Calculated properties

According to PBEsol on HSE06 geometries, interstitial Rh in wurtzite GaN (P63mc) (charge +2, spin 1/2, about Cs symmetry) has a combined contribution of all gallium atoms to the net spin magnetisation of 0.07 electrons, a combined contribution of all nitrogen atoms to the net spin magnetisation of 0.35 electrons and a combined contribution of all rhodium atoms to the net spin magnetisation of 0.58 electrons.
At the HSE06 level, the vacancy-Si pair (V_{Ga}–Si_{Ga}) in zinc-blende gallium phosphide (q = +1, S = 3/2, approximate Cs symmetry) (remark: the ground state is unsure) shows a combined contribution of all gallium atoms to the net spin magnetisation of 0.21 electrons, a combined contribution of all phosphorus atoms to the net spin magnetisation of 2.77 electrons and a combined contribution of all silicon atoms to the net spin magnetisation of 0.02 electrons.
At the HSE06 level, the Ge-Ga pair (Ge_{Zr}–Ga_{Zr}) in monoclinic zirconia (No. 14) (0 charge state, S = 1/2, symmetry close to C1) (remark: a lower, rearranged state exists) shows a combined contribution of all gallium atoms to the net spin magnetisation of -0.01 electrons, a combined contribution of all germanium atoms to the net spin magnetisation of -0.01 electrons, a combined contribution of all oxygen atoms to the net spin magnetisation of 1.02 electrons and a combined contribution of all zirconium atoms to the net spin magnetisation of -0.01 electrons.
According to r2SCAN on HSE06 geometries, Ga on Si's site next to a vacancy of Si in zinc-blende SiGe (F-43m) (an ordered alloy, charge 0, spin 1/2, about C1 symmetry) has a combined contribution of all gallium atoms to the net spin magnetisation of 0.00 electrons, a combined contribution of all germanium atoms to the net spin magnetisation of 0.66 electrons and a combined contribution of all silicon atoms to the net spin magnetisation of 0.34 electrons.